Simulation summary

formula & system & theory & remark & relative change in interlayer spacing from the bulk value for cation layers 1 and 2 (layer 1 at the face with the higher vacuum level) [%] & relative change in interlayer spacing from the bulk value for cation layers 2 and 3 (layer 1 at the face with the higher vacuum level) [%] & relative change in interlayer spacing from the bulk value for cation layers 3 and 4 (layer 1 at the face with the higher vacuum level) [%] & relative change in interlayer spacing from the bulk value for cation layers 4 and 5 (layer 1 at the face with the higher vacuum level) [%] & relative change in interlayer spacing from the bulk value for cation layers 5 and 6 (layer 1 at the face with the higher vacuum level) [%] & relative change in interlayer spacing from the bulk value for cation layers 6 and 7 (layer 1 at the face with the higher vacuum level) [%] \\
\hline
freestanding (1̄11)-oriented monoclinic Hf₀.₅Zr₀.₅O₂ (P21/c) thin film with a thickness of 8 cation layers & layered Hf/Zr ordering, 4 adsorbed H₂O per face, 44 Å² surface cell & r2SCAN+rVV10 & not checked against measurements; some molecules are loosely bound and turn easily; sensitive to the arrangement of H & -0.2 & 0.1 & 0.1 & 0.0 & 0.1 & 0.1 \\